DFT results

r2SCAN on r2SCAN+rVV10 geometries gives fluorine substituting for nitrogen at the 180-degree domain wall on (10-10) in wurtzite GaN (IDB* zigzag inversion boundary, net charge +2 on the defect, defect density on the wall 1 per 99 Å², wall moving as a whole flat front) (remark: not checked against measurements; uncorrected for its images' field, which can attract the wall) a barrier for the wall to step through the defect (easier direction) of 2.812 eV, a barrier for the wall to step through the defect (harder direction) of 3.398 eV, a highest overall climb for the wall to pass the defect (easier direction) of 3.786 eV and a highest overall climb for the wall to pass the defect (harder direction) of 3.833 eV. r2SCAN+rVV10 gives La in place of Al at the 180° domain wall on (11-20) in wurtzite AlN (the armchair inversion boundary, charge 0, one defect per 107 Å² of wall, wall moving held flat) (remark: not checked against measurements) a barrier for the wall to step through the defect (easier direction) of 1.856 eV, a barrier for the wall to step through the defect (harder direction) of 1.856 eV, a highest overall climb for the wall to pass the defect (easier direction) of 2.259 eV, a highest overall climb for the wall to pass the defect (harder direction) of 2.259 eV and a barrier for the same area of wall without the defect of 2.042 eV. r2SCAN on r2SCAN+rVV10 geometries gives Ce in place of Al at the 180° domain wall on (11-20) in wurtzite AlN (the armchair inversion boundary, charge +1, one defect per 107 Å² of wall, wall moving held flat) (remark: not checked against measurements; uncorrected for its images' field, which can attract the wall) a barrier for the wall to step through the defect (easier direction) of 1.597 eV, a barrier for the wall to step through the defect (harder direction) of 1.597 eV, a highest overall climb for the wall to pass the defect (easier direction) of 2.126 eV and a highest overall climb for the wall to pass the defect (harder direction) of 2.145 eV. PBEsol on r2SCAN+rVV10 geometries predicts that 180° domain wall on (010) in ferroelectric orthorhombic Pca2_1 HfO2 with N substituted for O at the wall (with the tetragonal pattern reversed and the polar layers in register, which is locally Pbca, charge -1, defect at (0.25, 0.25, 0.25) of the non-polar parent's cell, 4-fold O site, one defect per 53 Å² of wall, wall moving with oxygen staying in its cation tetrahedron) (remark: not checked against measurements; uncorrected for its images' field, which can attract the wall) has a barrier for the wall to step through the defect (easier direction) of 2.100 eV, a barrier for the wall to step through the defect (harder direction) of 2.107 eV, a highest overall climb for the wall to pass the defect (easier direction) of 2.103 eV and a highest overall climb for the wall to pass the defect (harder direction) of 2.107 eV. r2SCAN on r2SCAN+rVV10 geometries gives a vacancy of O at the 180° domain wall on (010) in polar orthorhombic (Pca21) ZrO2 (with the tetragonal pattern reversed and the polar layers in register, which is locally Pbca, charge 0, defect at (0.25, 0.75, 0.25) of the non-polar parent's cell, 3-fold O site, one defect per 54 Å² of wall, wall moving with oxygen crossing the cation plane) (remark: not checked against measurements) a barrier for the wall to step through the defect (easier direction) of 0.598 eV, a barrier for the wall to step through the defect (harder direction) of 0.656 eV, a highest overall climb for the wall to pass the defect (easier direction) of 0.731 eV, a highest overall climb for the wall to pass the defect (harder direction) of 0.746 eV and a barrier for the same area of wall without the defect of 0.688 eV. PBEsol on r2SCAN+rVV10 geometries gives 180° domain wall on (010) in ferroelectric orthorhombic Pca2_1 ZrO2 with N substituted for O at the wall (4-coordinate O site, defect at (0.25, 0.25, 0.25) of the nonpolar prototype cell, charge state -1, one per 54 Å² of a Pbca-type wall that reverses the tetragonal pattern, keeps polar-layer registry and moves with O crossing the cation plane) (remark: not checked against measurements; uncorrected for its images' field, which can attract the wall) a barrier for the wall to step through the defect (easier direction) of 0.666 eV, a barrier for the wall to step through the defect (harder direction) of 0.670 eV, a highest overall climb for the wall to pass the defect (easier direction) of 0.724 eV and a highest overall climb for the wall to pass the defect (harder direction) of 0.727 eV. PBEsol on r2SCAN+rVV10 geometries gives Gd in place of Zr at the 180° domain wall on (010) in polar orthorhombic (Pca21) ZrO2 (with the tetragonal pattern reversed and the polar layers in register, which is locally Pbca, charge -1, defect at (0, 0, 0) of the non-polar parent's cell, one defect per 54 Å² of wall, wall moving with oxygen crossing the cation plane) (remark: not checked against measurements; uncorrected for its images' field, which can attract the wall) a barrier for the wall to step through the defect (easier direction) of 0.700 eV, a barrier for the wall to step through the defect (harder direction) of 0.743 eV, a highest overall climb for the wall to pass the defect (easier direction) of 0.700 eV and a highest overall climb for the wall to pass the defect (harder direction) of 0.747 eV. r2SCAN on r2SCAN+rVV10 geometries gives calcium substituting for gallium at the 180-degree domain wall on (21-30) in wurtzite GaN (IDB*-type boundary kinked every 2½ cells, advancing by displacement of its kinks, defect in the -1 charge state, 87 Å² of wall per defect) (remark: not checked against measurements; uncorrected for its images' field, which can attract the wall) a barrier for the wall to step through the defect (easier direction) of 0.887 eV, a barrier for the wall to step through the defect (harder direction) of 0.902 eV, a highest overall climb for the wall to pass the defect (easier direction) of 1.384 eV and a highest overall climb for the wall to pass the defect (harder direction) of 1.452 eV. HSE06 on r2SCAN+rVV10 geometries gives La on the Hf sublattice paired with a missing O atom at the 180° ferroelectric domain wall on (010) in polar orthorhombic (Pca2₁) HfO2 (Pbca-like DW, reversed tetragonal mode, in-register polar layers, q = +1, pair at nonpolar parent positions (0, 0, 0) and (-0.25, -0.25, -0.25), O site (CN = 3), A_DW = 53 Å² per pair, DW motion via the through-cation-plane O path) (remark: not checked against measurements; the defect changes its form as the wall passes; a layer can be half reversed, so the wall's places are only nominal; uncorrected for its images' field, which can attract the wall) a barrier for the wall to step through the defect (easier direction) of 0.774 eV, a barrier for the wall to step through the defect (harder direction) of 1.967 eV, a highest overall climb for the wall to pass the defect (easier direction) of 1.051 eV and a highest overall climb for the wall to pass the defect (harder direction) of 2.203 eV. r2SCAN+rVV10 predicts that 180° domain wall on (010) in ferroelectric orthorhombic Pca2_1 Hf0.5Zr0.5O2 with Al substituted for Hf at the wall (with the tetragonal pattern reversed and the polar layers in register, which is locally Pbca, cations ordered in planes that alternate along c, at +1% biaxial strain across the polar axis, charge -1, defect at (0, 0, 0) of the non-polar parent's cell, one defect per 53 Å² of wall, wall moving with oxygen crossing the cation plane) (remark: not checked against measurements; uncorrected for its images' field, which can attract the wall) has a barrier for the wall to step through the defect (easier direction) of 0.638 eV, a barrier for the wall to step through the defect (harder direction) of 0.912 eV, a highest overall climb for the wall to pass the defect (easier direction) of 1.089 eV and a highest overall climb for the wall to pass the defect (harder direction) of 1.090 eV. PBEsol on r2SCAN+rVV10 geometries gives gallium substituting for zinc at the 180-degree domain wall on (11-20) in wurtzite ZnO (armchair IDB, q = +1, 1 defect per 116 Å² of wall, rigid planar wall motion) (remark: not checked against measurements; uncorrected for its images' field, which can attract the wall) a barrier for the wall to step through the defect (easier direction) of 0.960 eV, a barrier for the wall to step through the defect (harder direction) of 0.961 eV, a highest overall climb for the wall to pass the defect (easier direction) of 0.987 eV and a highest overall climb for the wall to pass the defect (harder direction) of 0.990 eV. HSE06 on r2SCAN+rVV10 geometries predicts that 180° domain wall on (100) in ferroelectric orthorhombic Pca2_1 Hf0.5Zr0.5O2 with La substituted for Hf at the wall (tetragonal pattern preserved, polar layers aligned, layered cation ordering alternating along c, charge state -1, defect at (0, 0, 0) in the nonpolar parent cell, one defect per 51 Å² of wall area, wall motion with O remaining inside its cation tetrahedron) (remark: not checked against measurements; the fixed cell favours places midway through a step; depends on the cell's width; uncorrected for its images' field, which can attract the wall) has a barrier for the wall to step through the defect (easier direction) of 0.000 eV, a barrier for the wall to step through the defect (harder direction) of 0.000 eV, a highest overall climb for the wall to pass the defect (easier direction) of 0.386 eV and a highest overall climb for the wall to pass the defect (harder direction) of 0.395 eV.